Calculated properties

amorphous Ga-Zn oxide (Ga:Zn = 2:1), Ga atom (bonded to 5 O; 3.75 Å from the defect) at an O vacancy holding two H (charge 0; as two H on metals; the missing O was bonded to 2 Ga and 1 Zn; nearest metals Ga at 1.7 Å, Ga at 1.9 Å, Zn at 2.0 Å, Zn at 3.0 Å and Ga at 3.1 Å) by HSE06 on r2SCAN geometries (remark: such values missed their lab check; a learned potential made the glass) -> ⁷¹Ga C_Q 14.7 MHz
amorphous In-Ga-Zn oxide (In:Ga:Zn = 1:4:1), Ga atom (bonded to 4 O at 1.78 to 1.87 Å) (the higher in coupling of 2 such), defect-free, quenched sample 5 by LAK on r2SCAN geometries (remark: such values missed their lab check; a learned potential made the glass) -> ⁷¹Ga C_Q -20.9 MHz
amorphous Ga-Zn mixed oxide with a molar Ga-to-Zn ratio of 5:1, Ga atom (neighbours O at 1.85, 1.88, 1.90 and 1.94 Å; nearest metal Ga at 2.87 Å; 3.09 Å from the defect) at interstitial H (charge +1; as a hydroxyl; nearest metals Ga at 2.4 Å, Zn at 2.5 Å, Ga at 3.0 Å, Ga at 3.1 Å and Ga at 3.2 Å) by r2SCAN meta-GGA (remark: such values missed their lab check; a learned potential made the glass) -> ⁷¹Ga C_Q 32.8 MHz, quadrupolar asymmetry parameter η$_{Q}$ 0.13
In-Ga-Zn oxide (amorphous, 1:2:1 metal atomic ratio), Ga atom (bonded to 4 O; 3.88 Å from the defect) at interstitial H (charge -1; as H on metal; nearest metals In at 1.7 Å, Ga at 2.5 Å, Ga at 3.1 Å, Ga at 3.1 Å and In at 3.2 Å) by LAK on r2SCAN geometries (remark: such values missed their lab check; a learned potential made the glass; usually not the lowest form at this charge) -> ⁷¹Ga C_Q 10.1 MHz